Simulation summary

Formula  Symmetry  Functional  Remark  Total magnetic moment per atom [Bohr magnetons per atom]
Ca4(SH)(OH)7  P3m1  r²SCAN+rVV10  -  0.00
Rb2NaRuBr6  P21/c, #14  r²SCAN+rVV10  -  0.05
ZnThN2  P3m1, #156  hybrid DFT (HSE06)  -  0.00
aluminum tetraoxycarbide  P21, #4  DFT (r2SCAN)  -  0.00
TaNbSnC  R-3m  DFT (r2SCAN)  -  0.00
LiThTl2  Fm-3m, #225  BEEF-vdW  -  0.00
HfZrGe2O8  I-4, #82  DFT-PBEsol  -  0.00
LiGd7Cu15TaO32  P1, #1  r²SCAN+U  the magnetic order is undecided  0.77